Within transition-state theory on optB88-vdW//r²SCAN+rVV10 (no better than guessing on published processes), the initial uptake of tris(acetylacetonato)ruthenium with no inhibitor on bare Ru(0001) versus hydroxylated monoclinic ZrO2(-111), with 4.5 bridging OH per nm² (P_prec = 10 Pa) (remark: r2SCAN+rVV10 missed its lab check on sticking probabilities; first steps on ideal surfaces, not a film's selectivity; the limits are for a further step that takes 1 s or no time; this approach missed its lab check on selectivity; uptake on Ru(0001) may be too high; uptake on ZrO2 may be too high) is found to have a lower limit of log10 of the uptake rate on Ru(0001) over that on ZrO2 (150 °C) of 0.1, a lower limit of log10 of the uptake rate on Ru(0001) over that on ZrO2 (250 °C) of 1.2, a lower limit of log10 of the uptake rate on Ru(0001) over that on ZrO2 (350 °C) of 2.5, a upper limit of log10 of the uptake rate on Ru(0001) over that on ZrO2 (150 °C) of 1.6, a upper limit of log10 of the uptake rate on Ru(0001) over that on ZrO2 (250 °C) of 2.9 and a upper limit of log10 of the uptake rate on Ru(0001) over that on ZrO2 (350 °C) of 3.7.